Compound & Symmetry & System & Functional & Computed minimum direct energy gap [eV] \\
\hline
NaBaHfBiO6 & F-43m & -2.25% uniaxial strain along [110] & HSE06@PBE & 3.324 \\
monoclinic ordered Ta$_{0.25}$Nb$_{0.75}$N & C2, No. 5 & sheared by +0.75% between the [100] and [001] axes & PBE & 0.637 \\